Q: What does DFT-r2SCAN give for Lu2ZrO5 (space group Cmcm)?
A: The percent change of axes for 1 percent of volume (a) is 0.35, the percent change of axes for 1 percent of volume (b) is 0.31 and the percent change of axes for 1 percent of volume (c) is 0.35.

Q: What does DFT-r2SCAN give for sulvanite-type Cu₃TaTe₄?
A: The Frohlich coupling (hole) is 0.079 and the Frohlich coupling (electron) is 0.12.

Q: What does DFT-r2SCAN give for Ag₆(PF₆)F₆ (space group No. 148)?
A: The mean phonon frequency is 241 cm-1, the Debye temperature of the mean phonon frequency is 462 K, the widest phonon gap is 174 cm-1, the zero point energy is 44.8 meV/atom and the isochoric specific heat at 298 K is 0.447 J/(g K).

Task: estimate the HSE06 + spin-orbit coupling result for conduction electrons in Ga₅O₇(OH) (space group No. 186).
Answer: highest power factor over relaxation time (300 K) 2.2 ×10¹⁰ W/(m K² s), highest power factor over relaxation time (600 K) 6.1 ×10¹⁰ W/(m K² s) and highest power factor over relaxation time (900 K) 11 ×10¹⁰ W/(m K² s)